Calculated properties

Crystal & Symmetry & Case & Theory & Remark & Result \\
\hline
tetragonal PbTiO$_3$ & P4mm & Cr$_{\mathrm{Pb}}$ center, μ$_i$ = μ$_i$(pure element) for every species & r2SCAN with HSE06 band edges & not checked against measurements & formation energy with Fermi level in mid gap -0.38 eV; most stable charge with Fermi level in mid gap 1 e \\
α-Al$_2$O$_3$ & - & La$_{\mathrm{Al}}$ center, μ$_i$ = μ$_i$(pure element) for every species & r2SCAN with HSE06 band edges & not converged with the cell's size; not checked against measurements & formation energy with Fermi level in mid gap 3.45 eV; most stable charge with Fermi level in mid gap 0.00 e \\
monoclinic ZrO$_2$ & - & Re$_{\mathrm{Zr}}$ center, μ$_i$ = μ$_i$(pure element) for every species & rev-vdW-DF2 with HSE06 band edges & not checked against measurements & formation energy with Fermi level in mid gap 7.25 eV; most stable charge with Fermi level in mid gap 1 e \\
Cu2O & Pn-3m & Ca on Cu's site, with the pure elements as reservoirs & rev-vdW-DF2 with HSE06 band edges & not converged with the cell's size; not checked against measurements & formation energy with Fermi level in mid gap -2.95 eV; most stable charge with Fermi level in mid gap 1 e \\
Pb2ZrTiO6 & R3m & S on O's site, on the 9b site with 1 Ti + 1 Zr neighbours at a mean 2.05 Å, in the growth that favours it most, with chemical potentials relative to the elements of -0.92 eV for S and -2.09 eV for O & r2SCAN with HSE06 band edges & not checked against measurements & formation energy with Fermi level in mid gap 2.30 eV \\
zinc blende InP & F$\bar{4}$3m & N$_{\mathrm{i}}$ center, μ$_i$ = μ$_i$(pure element) for every species & rev-vdW-DF2 with HSE06 band edges & a lower state may be missing; not checked against measurements & formation energy with Fermi level in mid gap 2.56 eV; most stable charge with Fermi level in mid gap 0.00 e \\
zinc blende Ge$_{0.5}$Si$_{0.5}$ & F$\bar{4}$3m & Ir$_{\mathrm{Si}}$ center, μ$_i$ = μ$_i$(pure element) for every species & rev-vdW-DF2 with HSE06 band edges & not checked against measurements & formation energy with Fermi level in mid gap 1.25 eV; most stable charge with Fermi level in mid gap 0.00 e \\
wurtzite AlN & P6$_3$mc & Au$_{\mathrm{i}}$ center, μ$_i$ = μ$_i$(pure element) for every species & rev-vdW-DF2 with HSE06 band edges & a lower state may be missing; not checked against measurements & formation energy with Fermi level in mid gap 8.37 eV; most stable charge with Fermi level in mid gap 1 e \\
wurtzite GaN & - & Re$_{\mathrm{Ga}}$ center, μ$_i$ = μ$_i$(pure element) for every species & r2SCAN with HSE06 band edges & not checked against measurements & formation energy with Fermi level in mid gap 3.36 eV; most stable charge with Fermi level in mid gap 2 e \\
4H-SiC & - & Zn$_{\mathrm{Si}}$ center, Wyckoff position 2b, coordinated by 4 C at an average distance of 1.89 Å, chemical potentials referenced to the elemental phases (Δμ$_i$ = 0) & rev-vdW-DF2 with HSE06 band edges & not checked against measurements & formation energy with Fermi level in mid gap 3.79 eV; most stable charge with Fermi level in mid gap -2 e \\
GeSi3 & P-4m2 & Ru on Ge's site, an ordered alloy, with the pure elements as reservoirs & DFT-HSE06 & a hybrid suits this metal reservoir poorly; not checked against measurements & formation energy with Fermi level in mid gap 0.80 eV; most stable charge with Fermi level in mid gap 0.00 e; formation energy with Fermi level at valence band top (charge 0) 0.80 eV \\
HfO$_2$ & P4$_2$/nmc & H$_{\mathrm{O}}$ center, μ$_i$ = μ$_i$(pure element) for every species & r2SCAN with HSE06 band edges & not checked against measurements & formation energy with Fermi level in mid gap 3.71 eV; most stable charge with Fermi level in mid gap 3 e \\